With r2SCAN+SOC, we obtain for lead replacing niobium (Pb<sub>Nb</sub>) in NbO (niobium monoxide) (space group Pm-3m, cubic) (1 in 12) a ΔE<sub>sub</sub> of 4.36 eV. With LDA, we obtain for a substitutional P impurity at the Se site (P_Se) in triclinic ordered MoS₀.₅Se₀.₅Te (space group P1, No. 1) (1-in-6 replacement) (remark: doubtful: it includes the strain energy of another functional's geometry) a ΔE<sub>sub</sub> of 1.01 eV. Calculations on Ga substituting for In in Pd2InO4 (space group C2/c) (1 in 4) with r2SCAN+rVV10 (remark: doubtful: it includes the strain energy of another functional's geometry) yield a ΔE<sub>sub</sub> of 0.32 eV. With PBEsol, we obtain for niobium replacing vanadium (Nb<sub>V</sub>) in AgVZr (space group P4/nmm, tetragonal) (1 in 8) a ΔE<sub>sub</sub> of 0.15 eV. Calculations on Sn substituting for Sb in BaMg2SbBi (space group P3m1) (1 in 9) with PBEsol (remark: doubtful) yield a ΔE<sub>sub</sub> of 1.35 eV. With LDA, we obtain for zirconium replacing titanium (Zr<sub>Ti</sub>) in TiPo (space group P6<sub>3</sub>/mmc, hexagonal) (1 in 18) (remark: doubtful: it includes the strain energy of another functional's geometry) a ΔE<sub>sub</sub> of -0.43 eV. Calculations on Ge substituting for Al (4-fold site) in La2Ag4ZnAl3 (space group C222) (1 in 9) with optPBE-vdW (remark: doubtful: it includes the strain energy of another functional's geometry) yield a ΔE<sub>sub</sub> of -0.12 eV. Calculations on Pb substituting for Sn in Zr6IrSn2 (space group P-62m) (1 in 6) with r2SCAN+SOC yield a ΔE<sub>sub</sub> of 0.61 eV. With r2SCAN, we obtain for phosphorus replacing selenium (P<sub>Se</sub>) (next to 1 Ga and 3 Ni) in GaNi<sub>5</sub>Se<sub>8</sub> (space group I-4m2, tetragonal) (1 in 16) a ΔE<sub>sub</sub> of 0.31 eV. With HSE06, we obtain for titanium replacing silver (Ti<sub>Ag</sub>) in L1₂-ordered AgPt<sub>3</sub> (1 in 8) a ΔE<sub>sub</sub> of -4.32 eV. With r2SCAN+D3(BJ), we obtain for Pb substituting for In (site 1 of 5) in In5Ga3Te2Se6 (space group P1) (1 in 10) a ΔE<sub>sub</sub> of 1.44 eV. With BEEF-vdW, we obtain for N substituting for C (site 1 of 2) in GeSi11C2 (space group R3m) (1 in 6) (remark: doubtful: it includes the strain energy of another functional's geometry) a ΔE<sub>sub</sub> of -1.17 eV. With PET-MAD-S 1.6 (machine-learned potential), we obtain for bismuth replacing selenium (Bi<sub>Se</sub>) (site 3 of 7) in W<sub>2</sub>Ta<sub>2</sub>SSe<sub>7</sub> (space group P3m1, trigonal) (1 in 21) (remark: doubtful: it includes the strain energy of another functional's geometry) a ΔE<sub>sub</sub> of 1.94 eV. Calculations on nitrogen replacing oxygen (N<sub>O</sub>) (2-fold site) in Rh<sub>2</sub>HgPdO<sub>6</sub> (space group Cmmm, orthorhombic) (1 in 18) with r2SCAN yield a ΔE<sub>sub</sub> of 2.65 eV. With r2SCAN, we obtain for phosphorus replacing selenium (P<sub>Se</sub>) (site 2 of 6) in BiAs<sub>3</sub>Se<sub>6</sub> (space group P2<sub>1</sub>/m, monoclinic) (1 in 24) a ΔE<sub>sub</sub> of 1.35 eV. Calculations on As substituting for P (site 4 of 4) in RuSi4P4 (space group P1) (1 in 24) with HSE06 (remark: doubtful: it includes the strain energy of another functional's geometry) yield a ΔE<sub>sub</sub> of 0.51 eV.